{"compound": "Zn-doped Σ7 (321)[-111] symmetric tilt grain boundary of bcc Mo", "system": "solute in place of Mo, solute density per area 5.38 nm⁻²", "method": "PBEsol + Landauer transport", "remark": "the same calculation in r2SCAN missed its lab check on pure metals' clean boundaries; may not be converged", "excess specific resistance relative to the clean boundary [fΩ m²]": 0.378, "AR [fΩ m²]": 1.12, "mean reflection coefficient for electrons [%]": 57.9, "conductance per area from the Landauer formula [×10¹⁵ S/m²]": 0.5189}
{"compound": "Pt₂Al₃", "space_group": "P-3m1", "system": "O in an interstitial position, displacing one Pt atom from its lattice site", "method": "RPBE + defect scattering theory", "remark": "not checked against measurements; less reliable, as a host atom has left its site; spin-orbit coupling would change it", "average residual resistivity per at.% over crystal directions, dilute limit [μΩ cm per at.%]": 34.3}
{"compound": "SiH₃CH₃* → CH₃* + SiH₃* on CO-precovered (3.4 nm⁻²) Co/Si-terminated CoSi(100)", "system": "1.17 nm² of surface per periodic cell", "method": "harmonic transition-state theory on rev-vdW-DF2", "remark": "this method missed its lab check on clean surfaces' barriers", "log10 of the forward rate coefficient in s⁻¹ at 200 °C": 1.8, "log10 of the forward rate coefficient in s⁻¹ at 300 °C": 3.7, "log10 of the forward rate coefficient in s⁻¹ at 400 °C": 5.1, "log10 of the reverse reaction rate per site in s⁻¹ at unit coverages and 300 °C": 2.5, "log₁₀ of the reaction probability per gas-surface collision at 300 °C, without blocking by the layer": -1.0}
{"compound": "an O vacancy near the interface of SiO2 on the polar faces of Al0.25Ga0.75N", "system": "5.9 Å into the amorphous SiO2 from interface 1, the metal face, (0001), of Al0.25Ga0.75N against SiO2, total charge +1, reaction: among the atoms of Si-H-Si, a step that breaks O-Si and Si-H and forms Ga-O and O-H", "method": "r²SCAN", "remark": "one path at one site in one model; a more direct path may be much lower; may include a change elsewhere in the stack; only H's modes are counted; not checked against measurements", "zero-point energy of the transition state minus that of the reactant state, with hydrogen [eV]": -0.102, "zero-point energy correction to the forward activation energy, with deuterium [eV]": -0.072, "zero-point energy correction to the reverse barrier for hydrogen [eV]": -0.158, "ΔZPE of the reverse barrier with deuterium [eV]": -0.112, "ZPE correction to ΔE_rxn with ordinary hydrogen (protium) [eV]": 0.056, "ZPE correction to the reaction energy (D) [eV]": 0.040}
{"compound": "exchange reaction WHF₅(g) + BH₃(g) → WH₂F₄(g) + BH₂F(g)", "method": "ωB97X-D3(BJ)", "first reactant's reacting W–F bond length [Å]": 1.84, "Mayer bond order (MBO) of the reactive W–F bond in the first reactant": 1.08, "Hirshfeld charge of W in the first reactant [e]": 0.91, "length of the boron–hydrogen bond that reacts in the second reactant [Å]": 1.20, "Mayer bond order (MBO) of the reactive B–H bond in the second reactant": 0.98, "Hirshfeld atomic charge q(B) in the second reactant [e]": 0.18}
{"compound": "rutile TiO₂ supercell (16 formula units) with 3 P and 1 Li substituting for Ti atoms", "system": "lowest-energy configuration in the search, zero-stress geometry, symmetry P1, a ≤ b along the parent rutile axes", "method": "PBEsol on r²SCAN+rVV10 geometries", "remark": "this method missed its lab check; the rutile cell can't hold a distortion that may lower it", "electronic dielectric constant along a": 5.39, "b-axis optical permittivity": 5.43, "c-axis electronic dielectric constant": 6.50}
{"compound": "the reaction Ni(CO)3* → Ni(CO)2* + CO* on Al-terminated NiAl(100)", "method": "optB88-vdW//rev-vdW-DF2", "remark": "this method puts whole depositions too far uphill", "energy of reaction with all species adsorbed separately [eV]": -1.47}
{"compound": "zb-AlN:Be,Sn with Be on 8.33% and Sn on 8.33% of cation sites", "system": "no applied stress, one SQS realization with cell contents Al₄₀Be₄Sn₄N₄₈", "method": "HSE06 on r²SCAN+rVV10 geometries", "remark": "not checked against measurements", "E − Ewz [meV per formula unit]": 25.5}
{"compound": "Si₃N₄ (amorphous, rearranged, with NH₂ and NH)", "system": "one impact of a neutral 25 eV He atom, θ = 0° from the surface normal, impact parameter b = 1.12 Å (N, depth 4.2 Å) and 0.41 Å (Si, depth 5.2 Å), T_slab = 0 K, depth = 0 at the topmost host atom, negative above", "method": "r²SCAN molecular dynamics", "remark": "the pseudopotentials make the closest collision's repulsion too low; one trajectory, not a mean; a learned potential made the glass", "projectile dNN (t = 0.4 fs) [Å]": 2.84, "projectile dNN (t = 2.2 fs) [Å]": 2.46, "projectile dNN (t = 4.1 fs) [Å]": 2.20, "projectile dNN (t = 6 fs) [Å]": 2.12, "projectile dNN (t = 7.9 fs) [Å]": 2.24, "projectile dNN (t = 9.8 fs) [Å]": 2.12}
{"compound": "Mo₃Si", "space_group": "Pm-3n", "system": "V_Mo–C complex, carbon with 1 Si and 5 Mo in its coordination shell", "method": "PBEsol on rescaled r²SCAN geometries", "remark": "not checked against measurements", "ZPE-uncorrected E_bind(C_i–vacancy) with attraction taken as positive [eV]": 2.44, "zero-point-corrected vacancy binding energy E_bind of interstitial C (ZPE from r2SCAN, positive when binding is favorable) [eV]": 2.48}
{"compound": "Si dangling bond with three N back-bonds and added SH near the Si₃N₄ interface on the polar faces of GaN", "system": "interface 2, GaN (000-1) (N face)/amorphous Si₃N₄, d = 5.1 Å into the Si₃N₄", "method": "r²SCAN", "remark": "one site in one model; a metastable level in HSE06; a lower structure may be missing; the passivant also bonds to other atoms; its rebonding leaves an atom further out short of a bond; the defect moves or rebonds away from this site; the carrier is trapped on other atoms nearby; its depth differs with its charge; the same calculation in HSE06 missed its lab check", "(+2/+1) charge transition level above the VBM of GaN [eV]": 1.97}
{"compound": "wet-etch step in which aqueous OH⁻ breaks the Sc-O bond of the Sc₂O₃ cluster model ScF₂(H₂O)-OSc(OH)₂(H₂O)", "system": "with 3 extra water molecules treated explicitly, 1 mol L⁻¹ etchant, via hydrolysis", "method": "PBE0-D3(BJ)/SMD//B3LYP-D4", "remark": "this method missed its lab check; the metal has fewer neighbors than in many solids, so may react far more easily than its film; the metal may hold too few waters; ωB97M-V's barriers on metals are below measured ones; forms with a further bridge, which can be much lower, were left out", "free energy of activation ΔG_act (25 °C, max. rise from reactants or any prior minimum) [kJ mol⁻¹]": 40.8, "log₁₀(k_TST/s⁻¹) per bond (25 °C, [etchant] = 1 M)": 5.6}
{"compound": "surface decomposition of CH₃CH* to CH₂CH* + H* on the Al termination of Ni₂Al₃(10-11)", "method": "optB88-vdW//rev-vdW-DF2", "remark": "the same calculation in rev-vdW-DF2 missed its lab check", "transition-state energy relative to the adsorbed reactant [eV]": 1.05}
{"compound": "reaction step RuCl₂(CO)₃* + Al(CH₃CH(CH₂)CH₃)2* → RuCl(CO)₃* + Al(CH₃CH(CH₂)CH₃)2Cl* on RuAl(110) with both Al and Ru in the terminating layer", "method": "rev-vdW-DF2", "remark": "the saddle has no imaginary mode on a rigid slab", "Ru–Cl distance in the transition state, breaking bond [Å]": 2.63, "forming Al-Cl bond distance at the TS [Å]": 3.06, "q_ads(TS), net Bader charge [e]": -1.68, "ZPE correction to the forward barrier [eV]": -0.03}
{"compound": "amorphous GaZnO_x (Ga/Zn = 1/1)", "system": "O atom (neighbours Ga at 1.92 Å (which has 4 O), Ga at 1.95 Å (4 O), Ga at 1.98 Å (4 O), Zn at 2.22 Å (4 O)), pristine, quenched model 5, 1 eV broadening, energies calibrated against the measured ZnO peak", "method": "r²SCAN with a full core hole", "remark": "not checked against measurements; a learned potential made the glass", "absolute height of the 1st of 2 peaks in the oxygen K-edge absorption spectrum [Mb]": 1.72, "cross section at the 2nd of 2 maxima in the O K-edge NEXAFS [Mb]": 0.94}
{"compound": "theta-Al₂O₃", "system": "complex formed by N incorporated on the O sublattice and Si incorporated on the Al sublattice, defect charge +1, O site with CN = 3, C1 point symmetry", "method": "PBEsol at r²SCAN's lattice", "average distance between the defect Si atom and 3 neighboring O atoms [Å]": 1.663, "length of the defect's N-Si bond [Å]": 1.715}
{"compound": "clean GaP(110)", "system": "neutral Si atom on P's site, 1.25 nm² cell", "method": "HSE06-D3(BJ)//r²SCAN+rVV10", "remark": "r2SCAN+rVV10 missed its lab check; its electronic state is in doubt", "ΔE_seg from layer 6 to the surface layer, negative when the atom prefers the surface layer [eV]": -0.73, "E(layer 2) − E(layer 6) [eV]": -0.25, "E_seg(6→3), negative = favourable [eV]": -0.16, "layer-6-to-layer-4 segregation energy, negative values favour segregation [eV]": -0.07}
{"compound": "interstitial H near the interface of orthorhombic Hf0.5Zr0.5O2(100) on amorphous Al2O3", "system": "1.4 Å into the amorphous Al2O3 from interface 1, bonded to 1 O at charge +1, bonded to 1 Hf + 1 Zr at charge -1", "method": "HISS", "remark": "one site in one model; a metastable level in HSE06; the H stays a proton, with its electrons on the stack's own atoms; its depth differs with its charge; the same calculation in HSE06 missed its lab check", "ε(+1/0) above the valence band of orthorhombic-phase Hf₀.₅Zr₀.₅O₂ [eV]": 5.99, "ε(0/-1) above the valence band of orthorhombic-phase Hf₀.₅Zr₀.₅O₂ [eV]": 3.88}
{"compound": "B1 MgO", "system": "complex formed by B incorporated on the Mg sublattice and Ga incorporated on the Mg sublattice, charge +1, spin 1/2, about Cs symmetry, nucleus: B with 3 O at 1.53 Å and 3 Mg at 2.53 Å, part of the defect and with the most spin", "method": "HSE", "remark": "this charge is never the stable one", "¹¹B nuclear quadrupole coupling eQV_zz/h [MHz]": -1.44, "asymmetry parameter of the electric-field-gradient (EFG) tensor": 0.05, "net unpaired spin inside the atomic Voronoi polyhedron [electrons]": 0.656, "l = 0 projected spin population in the atom's PAW sphere [electrons]": 0.128, "local p-channel spin population (PAW-sphere projection) [electrons]": 0.275}
{"compound": "2H-AlN", "system": "Au in an interstitial position, defect charge +1, concentration 1e20 cm⁻³, carrier-phonon scattering not included", "method": "r²SCAN + T-matrix and Boltzmann transport", "remark": "this method missed its lab check on dopants that give free carriers; the defect's scattering is probably a little low; rough, as an atom is too loosely held to be harmonic", "300 K lattice thermal conductivity k⊥c [W/(m K)]": 84.0, "κL ∥ c at 300 K [W/(m K)]": 88.8}
{"compound": "cubic diamond (C)", "system": "Pd at a substitutional site, charge +1, spin 1/2, about C3v symmetry, nucleus: C with 3 C at 1.48 to 1.51 Å and 1 Pd at 1.85 Å, 3.11 Å from the atom with the most spin, mean of 3 alike", "method": "PBEsol on HSE06 geometries", "A_iso(¹³C) [MHz]": 2.32, "axial component b of the carbon-13 hyperfine tensor (A∥ = a + 2b) [MHz]": 3.66, "net unpaired spin inside the atomic Voronoi polyhedron [electrons]": 0.031}
{"compound": "ordered Hf₀.₅Zr₀.₅O₂", "space_group": "Pc", "system": "complex formed by Sr incorporated on the Hf sublattice and Ta incorporated on the Hf sublattice, polar orthorhombic phase, Hf and Zr in alternate (001) planes, charge 0, spin 1/2, about C1 symmetry, nucleus: Sr with 8 O at 2.32 to 3.05 Å, part of the defect, 2.33 Å from the atom with the most spin", "method": "HSE", "remark": "this charge is never the stable one; the isotropic part lacks core polarization", "isotropic HFC of ⁸⁷Sr [MHz]": -19.2, "⁸⁷Sr anisotropic hyperfine coupling b (A∥ = a + 2b) [MHz]": -6.84}
{"compound": "B diffusion along the Σ3 (112)[1-10] symmetric tilt grain boundary in fcc Rh", "method": "r²SCAN", "remark": "this method missed its lab check", "B_i migration barrier, [1-10] direction [eV]": 1.05, "B_i migration barrier, [11-1] direction [eV]": 2.71}
{"compound": "In-Ga-Zn oxide (amorphous, 1:3:6 metal atomic ratio)", "system": "Ga atom (bonded to 4 O at 1.79 to 1.92 Å), quenched structure 8, no defects", "method": "r²SCAN with semicore states", "remark": "such values missed their lab check; a learned potential made the glass", "C_Q(⁷¹Ga) [MHz]": 17.4}
{"compound": "amorphous In-Zn oxide (In:Zn = 2:1)", "system": "In atom (bonded to 5 O at 2.08 to 2.18 Å), defect-free, quenched sample 6", "method": "LAK on r²SCAN geometries", "remark": "such values missed their lab check, which had only other elements; a learned potential made the glass", "¹¹⁵In quadrupolar coupling constant C_Q [MHz]": -135}
{"compound": "exchange reaction CuI(g) + SiH₂Cl₂(g) → CuH(g) + SiHCl₂I(g)", "method": "ωB97X-D3(BJ)", "Cu-H bond length in the first product (bond formed by the reaction) [Å]": 1.49, "BO_Mayer(Cu–H) of the new bond in product 1": 1.02, "Hirshfeld atomic charge of copper in product 1 [e]": 0.20, "Si-I distance (new bond, second product) [Å]": 2.40, "Mayer bond index for the Si-I bond formed in the second product": 1.21, "Hirshfeld partial charge q(Si) in the second product [e]": 0.30}
{"compound": "ferroelectric orthorhombic HfO₂", "system": "complex formed by Sc incorporated on the Hf sublattice and Si incorporated on the Hf sublattice, q = 0, S = 1/2, approximately C1 symmetry", "method": "HSE", "remark": "a lower, rearranged state exists; the electron may be partly the host's own", "total spin population on the Hf atoms [electrons]": -0.01, "total spin population on the O atoms [electrons]": 1.02, "total spin population on the Sc atoms [electrons]": 0.00, "total spin population on the Si atoms [electrons]": -0.01}
{"compound": "BaTiO₃(100)", "space_group": "P4mm", "system": "tetragonal perovskite structure, 15.9 Å slab, relaxed in the 1×1 cell, cut between atomic planes 1.99 Å apart, with Ti and O outermost on one side and Ba and O on the other, on the side cut with Ti and O outermost, for the outermost O atom", "method": "r²SCAN", "remark": "in r2SCAN the structure is unstable, or nearly so, even before it's strained; may depend on the slab's thickness", "vertical shift from the bulk lattice site (positive towards the vacuum) [Å]": 0.02}
{"compound": "bare θ-TaN(0001), ending in Ta", "system": "C atom (in CH3O; bonded to 3 H and O) of reacted MeOH (split into CH3O (on Ta) and H (on Ta)), coverage 1.12 per nm²", "method": "r²SCAN on r²SCAN+rVV10 geometries", "remark": "the surface is metastable, as it has a lower form; other products may be lower", "ground-state q_Bader(C) [e]": 0.40, "net Bader charge of the core-ionized carbon atom, core-hole charge included [e]": -0.66, "adsorbate's uptake of Bader electrons in response to core ionisation (overstates the charge transfer)": 0.43}
{"compound": "fluorinated bixbyite Y₂O₃(111), F areal density 3.1 × 10¹⁴ cm⁻²", "system": "reaction Y(HCOO)2* + F* → Y vacancy + YF(HCOO)2(g) at a top Y atom (originally bonded to 3 O and 3 F), simulation cell with a 1.94 nm² cross-section parallel to the surface", "method": "HSE06-D3(BJ)//r²SCAN+rVV10", "remark": "not checked against measurements; a state may be metastable", "energy change on desorption of the etch product [eV]": 7.71}
{"compound": "a-SiO₂ with F at an areal density of 4.1 × 10¹⁴ cm⁻²", "system": "etch step (*O)3SiF + CH3F(g) → (*O)2SiF2 + *OCH3 (CH3F breaking the Si-O back bond), Si center, neighbors before reaction F (1.56 Å), O (1.61 Å), O (1.62 Å) and O (1.64 Å), scission of the 1.61 Å bond, 1.45 nm² cell", "method": "r²SCAN+rVV10", "remark": "not checked against measurements; one patch of a glass that a learned potential made; one site of one small amorphous model; other bonds change too; the surface is metastable, as it has a lower form", "product energy relative to the separated reactants [eV]": 0.54}
{"compound": "2H-MoTe2", "space_group": "P63/mmc", "system": "interstitial Ti", "method": "HSE", "remark": "a lower state may be missing; less sure for a partly filled d or f shell; a charge may not be stable; this method missed its lab check", "(2+/0) CTL above the VBM [eV]": 0.19, "(2+/0) CTL below the CBM [eV]": 1.02, "(-/2-) CTL above the VBM [eV]": 1.13, "(-/2-) CTL below the CBM [eV]": 0.08}